DFT results

Formula, Space group, Case, Functional, Remark, Result
"SiCl4* → SiCl3* + Cl* on NiSi2(111), Si-terminated, 3.5 CH3 nm⁻² precoverage", -, simulation cell of 1.15 nm² in the surface plane, RPBE//rev-vdW-DF2, the saddle is mainly another motion than the bond's breaking, "reverse activation barrier from the separately adsorbed products 1.88 eV; energy of the transition state relative to the gas-phase reactant 1.66 eV; energy of the transition state less that on the clean surface, both relative to the gas 0.38 eV"
bare wurtzite ZnO(10-10), -, "ordered monolayer of the amine C6H7N (R-NH2 → RNH2*, R = phenyl)", optB88-vdW on rev-vdW-DF2 geometries, this kind of calculation missed its lab check, "packing density with the lowest energy per molecule (out of 2.39, 2.98 and 3.98) 2.39 molecules/nm²"
NO on Si-terminated CoSi2(111) with 5.4 N atoms per nm² preadsorbed, -, simulation cell of 1.12 nm² in the surface plane, rev-vdW-DF2, "the surface itself rearranges; the layer rearranges into a higher form than its reference, and a lower one may exist; the layer has a lower arrangement that the search missed; may include a further rebuilding of the surface; the layer is metastable", shortest bond from adsorbate N to surface Si 1.85 Å; shortest bond from adsorbate N to surface Co 2.04 Å; shortest bond from adsorbate O to surface Si 1.75 Å; N-O bond length within the adsorbate 1.47 Å
zircon (ZrSiO4), -, "silicon vacancy, charge 0, spin 1, about C1 symmetry, nucleus: O with 1 Si at 1.63 Å and 2 Zr at 2.16 to 2.24 Å, 3.32 Å from the atom with the most spin", r2SCAN on HSE06 geometries, "a lower, rearranged state exists; the state is in doubt; in a test radical the isotropic part was over 25% off the all-electron value", isotropic ¹⁷O hyperfine coupling a -2.13 MHz; axial ¹⁷O hyperfine coupling b (A∥ = a + 2b) -1.71 MHz
4H-SiC, -, "gadolinium atom occupying a carbon lattice site, 4H, C(k) site, charge state +2, 1 unpaired electron, off-center Gd, free-carrier scattering neglected, defect concentration 1×10²⁰ cm⁻³, directionally averaged", r2SCAN + T-matrix and Boltzmann transport, this method missed its lab check on dopants that give free carriers; the defect's scattering is probably a little low; leaves out scattering by the defect's spin or reorientation; may not be converged in the phonon mesh, reduction of the lattice thermal conductivity at 300 K 80 %; added thermal resistivity at 300 K 9.2 m K/kW
hexagonal Al3Ir, "P63/mmc, #194", "free-standing [0001] nanowire (d = 0.98 nm), Al28Ir10 per period, 38 atoms in total", PBEsol on rescaled r2SCAN geometries, "partly reconstructed from the ideal cut; run without spin, though it may be magnetic", density of states at the Fermi level 0.574 states/(eV atom)
clean rutile SnO2(110), -, "ordered monolayer of the amine C4H11N (R-NH2 → RNH2*, R = butyl)", optB88-vdW on rev-vdW-DF2 geometries, "not checked against measurements; sensitive to the slab's thickness; a small difference, which magnifies errors; at one density or more, not every molecule is bonded to the surface", "reaction energy per added molecule (on going from 3.11 to 4.66 per nm², negative if favourable) -0.7 eV"
non-crystalline Ga-Zn oxide of metal composition Ga:Zn = 1:5, -, "O atom (bonded to 1 Ga and 3 Zn; 3.21 Å from the defect) at an O vacancy with one H 2.6 Å away (charge -1; as H on metal; the missing O was bonded to 1 Ga and 2 Zn; the metals nearest to the vacant site are Zn at 1.4 Å, Zn at 1.5 Å, Zn at 1.8 Å, Ga at 2.5 Å and Zn at 2.9 Å)", HSE06 on r2SCAN geometries, "such values missed their lab check; a learned potential made the glass; it may ionize in a larger cell; metals trap two of the electrons, and in HSE06 such forms are almost never as stable as charge +1", quadrupole coupling C_Q of ¹⁷O -4.24 MHz
surface reaction Si3H8(ads) → SiH3SiHSiH3(ads) + H(ads) on Ni/Si-terminated NiSi(111) initially covered with 6.9 Cl adatoms per nm², -, simulation cell of 1.16 nm² in the surface plane, RPBE//rev-vdW-DF2, no saddle was found on the path, energy of the proposed path's top relative to the gas-phase reactant 1.95 eV
orthorhombic TiSi, "Pnma, #62", "solute Cr atoms, rich limits from the elemental reference phases or the onset of spontaneous vacancy formation, neglecting secondary compound phases", PBEsol on r2SCAN geometries, the same calculation in r2SCAN missed its lab check, "equilibrium activation energy of diffusion by Ti vacancies, from its most stable site (Ti-rich) 7.34 eV; equilibrium activation energy of diffusion by Ti vacancies, from its most stable site (Si-rich) 4.67 eV"
unmodified gold (111), -, "ordered monolayer of the alkyne C14H26 (R-C≡CH → RCC* + ½ H2, R = dodecyl), packing density 4.58 molecules/nm², 1 per supercell", optB88-vdW on rev-vdW-DF2 geometries, this kind of calculation missed its lab check; such changes were mostly too negative; noisy by about 0.05 eV; without the herringbone reconstruction, change in work function on coating -2.16 eV
amorphous In-Ga-Zn-O (In:Ga:Zn = 2:1:2), -, "O atom (bonded to 1 In and 2 Ga; 3.10 Å from the defect) at an O vacancy (charge 0; the missing O was bonded to 2 Ga and 1 Zn; nearest metals Ga at 1.3 Å, Zn at 1.9 Å, Ga at 2.7 Å, Zn at 2.8 Å and In at 3.4 Å)", HSE06 on r2SCAN geometries, such values missed their lab check; a learned potential made the glass; includes a lasting rearrangement of the glass, quadrupole coupling C_Q of ¹⁷O 5.78 MHz
AlN, -, "hafnium atom occupying an aluminum lattice site adjacent to a magnesium atom occupying an aluminum lattice site, charge +1, spin 1/2, about Cs symmetry, nucleus: Al with 4 N at 1.87 to 1.91 Å, 1.91 Å from the atom with the most spin", HSE, the isotropic part lacks core polarization, principal ²⁷Al hyperfine value (smallest in size) -24.9 MHz; principal ²⁷Al hyperfine value (middle in size) -27.6 MHz; principal ²⁷Al hyperfine value (largest in size) -28.6 MHz
crystalline ScF3, Pm-3m, etch reaction ScF3(s) + CF3COOH(g) → ScF2(CF3COO)(g) + HF(g), HSE06-D3(BJ)//r2SCAN+rVV10, only r2SCAN+rVV10 has a lab check's verdict, overall reaction energy per atom removed 3.34 eV
Mg on Ru's site in amorphous Ru70Ta30, -, mean over sites, RPBE on r2SCAN geometries, the same calculation in r2SCAN missed its lab check; a learned potential made the glass; only 1 site gave a value; sites were chosen for an easy hop of the host's atom, activation energy of the vacancy hop relative to Ru's own (barrier difference less binding) -0.79 eV
CH3CH2I* → CH2CH2I* + H* on Ru(0001) at a DMPD precoverage of 1.3 nm⁻², -, "1.59 nm² cell, dmpd: 2,4-dimethylpentadienyl", harmonic transition-state theory on r2SCAN+rVV10//rev-vdW-DF2, "the same calculation in rev-vdW-DF2 missed its lab check on clean surfaces' barriers; the saddle is mainly another motion than the bond's breaking; may be too fast, as any rise to the separated fragments isn't counted; a reactant or product has no intact minimum; further bonds break past the saddle", log10 of the forward rate constant in s⁻¹ (200 °C) 11.7; log10 of the forward rate constant in s⁻¹ (300 °C) 11.9; log10 of the forward rate constant in s⁻¹ (400 °C) 12.1